Computed values

Q: What does PET-MAD (a learned potential) give for oxygen on a monolayer of Nb on Ir on Nb(110) at +4% strain?
A: The O adsorption energy at 1/4 ML coverage is -6.75 eV, the oxygen adsorption energy for the coverage step from 1/4 to 1/2 ML is -6.18 eV, the adsorption energy of oxygen on increasing the coverage from 1/2 to 1 ML is -5.00 eV and the out-of-plane O vibration frequency at 1/4 monolayer is 440 1/cm.

Task: estimate the PET-MAD (a learned potential) result for a Ru (10-15) GB with O segregated to both interstice 2 and the compressed substitutional site and C to the expanded substitutional site.
Answer: per-defect segregation energy -0.761 eV, grain-boundary energy γGB 0.571 J/m2 and excess volume 0.810 angstrom

Q: What does r2SCAN (VASP, on a learned potential's structure, mesh ang: 32) give for Ir Σ11(113) GB + H_i (site 2) + Si_Ir (loose site)?
A: The per-defect segregation energy is -0.599 eV and the grain-boundary energy γGB is -0.976 J/m2.

Task: estimate the PET-MAD (a learned potential) result for a Σ13(510) grain boundary in Cu with C at interstitial site 1, O at the roomy substitutional site and a vacancy at the tight site.
Answer: per-defect segregation energy -0.72 eV and excess volume 1.03 angstrom

Task: estimate the HSE06 (VASP, unrelaxed) result for Sb for Si in plane 3 (site 1, with 4 Si as neighbours) at a contact of amorphous Co0.50Si0.50 on Si, sample 2.
Answer: segregation energy E_seg from the bulk -0.876 eV and ΦBn shift -0.925 eV

Task: estimate the PET-MAD (a learned potential) result for a Σ3(112) twin boundary in Ir with P occupying interstitial position 1.
Answer: per-defect segregation energy -0.864 eV, grain-boundary energy γGB 0.0808 J/m2 and excess volume 0.765 angstrom

Q: What does DFT-r2SCAN give for the Σ11(113) rhodium grain boundary co-doped with interstitial boron (site 1) and interstitial hydrogen (site 2)?
A: The per-defect segregation energy is -0.41 eV, the grain-boundary energy γGB is -0.594 J/m2 and the excess volume is 0.661 angstrom.

Q: What does LDA (CP2K, on a learned potential's structure) give for a (10-12)-plane grain boundary in elemental Ru?
A: The area-specific resistance (ASR) is 0.5426 fΩ m².